Crystal	Symmetry	System	Functional	Remark	Result	experimental value
trigonal Cd3SeTe2	P3m1	V_Se^{×}, calculated in a cell of 24 atoms	HSE06@PBE	-	calculated largest eigenvalue gap in the neighborhood of the Fermi level 1.377 eV; calculated energy of the lowest unoccupied state relative to the highest occupied state 1.377 eV	-
triclinic CsZnBP2O8	P-1	As_P (site 2 of 2), site fraction 1/4	DFT-PBE	-	calculated largest eigenvalue gap in the neighborhood of the Fermi level 4.561 eV; calculated energy of the lowest unoccupied state relative to the highest occupied state 4.561 eV	-
rhombohedral Ge3Si3N8	R3	-	r2SCANh	-	calculated largest eigenvalue gap in the neighborhood of the Fermi level 4.222 eV; calculated energy of the lowest unoccupied state relative to the highest occupied state 4.222 eV	-
cubic antiperovskite Na3OBr	-	S_Br, 14.3% S substitution	DFT-PBEsol	-	calculated largest eigenvalue gap in the neighborhood of the Fermi level 2.139 eV; calculated energy of the lowest unoccupied state relative to the highest occupied state 0.000 eV	-
chalcopyrite CuGaS2	I-42d	-	DFT-PBEsol	-	calculated largest eigenvalue gap in the neighborhood of the Fermi level 0.711 eV; calculated energy of the lowest unoccupied state relative to the highest occupied state 0.711 eV	band gap = 2.38 eV (chalcopyrite, 298 K)
Cd4ZnS2Te3	Cm	-	HSE06@PBE	-	calculated largest eigenvalue gap in the neighborhood of the Fermi level 0.761 eV; calculated energy of the lowest unoccupied state relative to the highest occupied state 0.761 eV	-
Ga2SeS	-	S_Se^{×} in a sheet, calculated in a cell of 32 atoms	DFT-PBE	-	calculated largest eigenvalue gap in the neighborhood of the Fermi level 2.012 eV; calculated energy of the lowest unoccupied state relative to the highest occupied state 2.012 eV	-
trigonal Y3ScIn4Al4N12	P3m1	V_In^{×} (site 1 of 2), calculated in a cell of 24 atoms	HSE03	-	calculated largest eigenvalue gap in the neighborhood of the Fermi level 1.815 eV; calculated energy of the lowest unoccupied state relative to the highest occupied state 0.000 eV; highest spin moment of any atom 0.351 Bohr magnetons	-
β-Ge3N4	P63/m	neutral N interstitial, 42-atom cell	PBEsol0	-	calculated largest eigenvalue gap in the neighborhood of the Fermi level 3.145 eV; calculated energy of the lowest unoccupied state relative to the highest occupied state 3.145 eV; net magnetic moment of the simulation cell (spin only) 1 Bohr magnetons; highest spin moment of any atom 0.580 Bohr magnetons	-
schafarzikite-type ZnSb2O4	-	V_O^{×} (next to 2 Sb and 1 Zn), calculated in a cell of 28 atoms	HSE06+D3(BJ)	-	calculated largest eigenvalue gap in the neighborhood of the Fermi level 1.784 eV; calculated energy of the lowest unoccupied state relative to the highest occupied state 1.784 eV	-
tetragonal HfSnGe2O8	I-4	F_O (2-fold site), 12.5% F substitution	DFT-PBE	doubtful	calculated largest eigenvalue gap in the neighborhood of the Fermi level 1.162 eV	-
monoclinic SiGe5N8	Pm	V_N^{×} (site 1 of 8), calculated in a cell of 28 atoms	DFT-PBE	doubtful: the moment doesn't fit the electron count, so bands are partly filled on this k-mesh	calculated largest eigenvalue gap in the neighborhood of the Fermi level 1.249 eV; calculated energy of the lowest unoccupied state relative to the highest occupied state 0.000 eV	-
orthorhombic Sb2SSeI2	Pmn2_1	V_S^{×}, calculated in a cell of 24 atoms	PBE+D3(BJ)	-	calculated largest eigenvalue gap in the neighborhood of the Fermi level 1.324 eV; calculated energy of the lowest unoccupied state relative to the highest occupied state 1.324 eV	-
cubic AlN	F-43m	Ge_Al, site fraction 1/27	r2SCAN+rVV10	-	calculated largest eigenvalue gap in the neighborhood of the Fermi level 3.816 eV; calculated energy of the lowest unoccupied state relative to the highest occupied state 0.000 eV	undoped AlN (zincblende, F-43m): band gap = 5.4 eV (indirect)
W3MoTe8	P-6m2	-	rev-vdW-DF2	-	calculated largest eigenvalue gap in the neighborhood of the Fermi level 0.812 eV; calculated energy of the lowest unoccupied state relative to the highest occupied state 0.812 eV	-
monoclinic GeSiN2O	P2_1	-	DFT-PBEsol	-	calculated largest eigenvalue gap in the neighborhood of the Fermi level 3.801 eV; calculated energy of the lowest unoccupied state relative to the highest occupied state 3.801 eV	-